Calculated properties

1. amorphous InGaZnO4 of low density (5.53 g/cm³), In atom (bonded to 6 O at 2.05 to 2.37 Å), defect-free, quenched sample 7: DFT (r2SCAN) (remark: such values missed their lab check, which had only other elements; a learned potential made the glass) quadrupole coupling C_Q of ¹¹⁵In 245 MHz, field-gradient asymmetry η 0.26